Computed values

When rhombohedral GeSiCSn (11-20) (No. 160) (5.6 Å thick film) is calculated with PBEsol, the surface energy γ is 1.2 J/m2.

When the (11-20) surface of HfAl (P-6m2) (7.7 Å film) is calculated with PBE (remark: doubtful), the density of states N(E) averaged over approximately E_F ± 0.2 eV is 0.622 states/eV per atom.

We ran PET-OMat-S (machine-learned potential) on a neutral aluminum-on-indium antisite defect in trigonal AlInCu2O4 (No. 164) (vs. pure elements, 32 atoms/cell) and found that its defect formation energy is -4.1 eV.

When a sheet of MoSeTe (P63mc) (1 layer) is calculated with rev-vdW-DF2 (remark: doubtful), the E_vac − E_CBM is 3.7 eV.

When α-zirconium monosilicide (010) (No. 62) (7.5 Å thick film) is calculated with PBEsol, the calculated energy band gap is 0.0 eV. As measured, bulk ZrSi (B27, Pnma) has a band gap of 0 eV (metallic, no gap).

We ran r²SCAN on selenium-site phosphorus in cubic NaKSe (No. 216) (1/8 substitution) and found that its length of lattice vector a is 7.302 Å, its mean dopant–neighbour distance over the 8 closest atoms is 3.173 Å and its ΔV_atom/V_atom is 0.296 %.

We ran PBE+D3(BJ) on In2SbBi (P4mm) and found that its length of lattice vector a is 4.876 Å and its unit-cell edge length c is 4.804 Å.

When hexagonal Mg3Ag (No. 194) is calculated with PBEsol, the length of lattice vector a is 6.115 Å, the unit-cell edge length c is 4.827 Å, the ρ is 3.841 g cm⁻³, the ⟨d_NN⟩ is 2.961 Å and the separation of the closest pair of atoms is 2.961 Å. Experiment gives Mg3Ag (P63/mmc) a = 4.88, c = 7.79 Å.